Calculated properties

Formula & Space group & Functional & Remark & Energy of mixing from SrTiO3 and SrHfO3 in the I4/mcm structure [meV/atom] \\
\hline
Sr2HfTiO6 & I4/m & DFT-PBEsol & doubtful: the cell and its end members may not have kept one structure & 8.778 \\